We ran the Wannier-Mott model (on r2SCAN's masses and permittivity) on chalcopyrite lithium gallium telluride (remark: by the Wannier-Mott model) and found that its calculated electron–hole binding energy counted in the optical gap E_opt is 0.05 eV.
When monoclinic CaMo5O8 (P21/c) is calculated with the Wannier-Mott model (on r2SCAN's masses and permittivity) (remark: by the Wannier-Mott model), the calculated electron–hole binding energy counted in the optical gap E_opt is 0.04 eV.
When cubic BaZrO3 (Pm-3m) is calculated with G0W0 with the Bethe-Salpeter equation (from r2SCAN), the calculated electron–hole binding energy counted in the optical gap E_opt is 0.33 eV.
When pyrite-type stannic oxide (Pa-3) is calculated with the Wannier-Mott model (on r2SCAN's masses and permittivity) (remark: by the Wannier-Mott model), the calculated electron–hole binding energy counted in the optical gap E_opt is 0.10 eV.
We ran the Wannier-Mott model (on r2SCAN's masses and permittivity) on rhombohedral GaAlSb2 (R3m) (remark: by the Wannier-Mott model) and found that its calculated electron–hole binding energy counted in the optical gap E_opt is 0.00 eV.
When orthorhombic CdAlSbSe (Pmn21) is calculated with the Wannier-Mott model (on r2SCAN's masses and permittivity) (remark: by the Wannier-Mott model), the calculated electron–hole binding energy counted in the optical gap E_opt is 0.02 eV.